Computed values

Q: What does r2SCAN meta-GGA give for the (100) orthorhombic Sc2Mo3O12 surface?
A: The energy of adsorption Ead of H bound to an anion is 0.64 eV.

Q: What does r2SCAN meta-GGA give for a silicon self-interstitial in Ti2SiC MAX phase (remark: sensitive to the k-mesh, with the framework broken)?
A: The Si binding energy (one added atom) is -1.23 eV.

Q: What does r2SCAN meta-GGA give for tetragonal Sc2ZrOs2Cd in #123?
A: The rigidity modulus is 67 GPa and the modulus of elasticity in tension is 170 GPa.

Task: estimate the r2SCAN, averaged at 300 K, over all directions result for BaZnO2 in P3121.
Answer: average hole effective mass 4.04 m₀

Q: What does r2SCAN+rVV10 give for monoclinic Ca2BiCrO6 in #14?
A: The enthalpy of formation is -2.4 eV per atom.

Q: What does GGA-PBEsol give for TlCu4Se3 in P4/mmm?
A: The magnetic moment per atom is 0.0 μB/atom.

Q: What does HSE06 hybrid DFT give for K2ZrSi3O9 in P63/m?
A: The computed band gap is 6.6 eV.

Task: estimate the r2SCAN+rVV10 result for the (31-3) monoclinic In5Sn2Bi5 surface in #12.
Answer: vacuum work function 4.0 eV

Task: estimate the r2SCAN+rVV10 result for orthorhombic GaTeBr in #58.
Answer: compression modulus 21 GPa

Task: estimate the r2SCAN+U result for orthorhombic MnFeSiO4 in #62.
Answer: lowest optical phonon frequency at Γ 62 1/cm

Task: estimate the HSE06 with spin-orbit coupling where it matters, averaged at 300 K, over all directions result for chalcopyrite MgSiAs2.
Answer: average hole effective mass (HSE06) 0.37 m₀

Q: What does r2SCAN meta-GGA give for the (11-1) monoclinic MgV47N24 surface in #8?
A: The surface energy is 2.7 J m-2.